Y2ScAlO6 in R-3, (11-20) surface plane, 5.5 Å film by PBEsol => mean distance to the nearest neighbour 1.941 Å, distance between the film's outermost nuclei 4.515 Å, shortest distance between two atoms 1.828 Å
WSiC2 in P3m1, (11-20) surface, 7.7 Å film by PBEsol => mean distance to the nearest neighbour 1.885 Å, distance between the film's outermost nuclei 6.660 Å, shortest distance between two atoms 1.764 Å
MgCdHg2Br8, 2D form by PBE => mean distance to the nearest neighbour 2.770 Å, height between the outermost atoms 3.190 Å, lattice constant a 8.090 Å, lattice constant b 14.10 Å, mean distance from Cd to its 6 nearest neighbours 2.825 Å, mean distance from Mg to its 6 nearest neighbours 2.728 Å
CaHgF2I2 in R-3m, (11-20) surface, 3.9 Å film by PBEsol => mean distance to the nearest neighbour 2.389 Å, distance between the film's outermost nuclei 2.624 Å, shortest distance between two atoms 2.153 Å
La3LuO6 in Cm, (010) surface, 3.8 Å film by r2SCAN => mean distance to the nearest neighbour 2.205 Å, distance between the film's outermost nuclei 3.295 Å, shortest distance between two atoms 2.062 Å
TiIrSi2 in Pmc21, (010) surface plane, 4.6 Å film by r2SCAN => mean distance to the nearest neighbour 2.422 Å, distance between the film's outermost nuclei 3.832 Å, shortest distance between two atoms 2.337 Å
PtNiAl2 in Pmn21, (100) surface plane, 6.2 Å film by PBE => mean distance to the nearest neighbour 2.476 Å, distance between the film's outermost nuclei 4.117 Å, shortest distance between two atoms 2.431 Å
NaYS2 in R-3m, (11-20) surface, 6.0 Å film by r2SCAN => mean distance to the nearest neighbour 2.682 Å, distance between the film's outermost nuclei 4.006 Å, shortest distance between two atoms 2.600 Å
PtZnGa8, film with its surfaces parallel to the (010) planes, about 12 Å thick (on the ordered crystal's own axes), with Si for the outermost Ga by PBE => mean distance to the nearest neighbour 2.467 Å, height between the outermost atoms 7.799 Å, distance from a replaced site to the nearest atom of the rest of the film 2.417 Å
Y2Ni2BiSb in R3m, (11-20) surface plane, 4.5 Å film by PBE => mean distance to the nearest neighbour 2.564 Å, distance between the film's outermost nuclei 2.642 Å, shortest distance between two atoms 2.483 Å
AgPS3 in C2/m, (010) surface, 13.5 Å film by PBEsol => mean distance to the nearest neighbour 2.125 Å, distance between the film's outermost nuclei 13.45 Å, shortest distance between two atoms 1.968 Å
molybdenum (Mo), film with its surfaces parallel to the (110) planes, about 9 Å thick, with Ag for the outermost Mo by LDA => mean distance to the nearest neighbour 2.644 Å, height between the outermost atoms 6.731 Å, distance from a replaced site to the nearest atom of the rest of the film 2.803 Å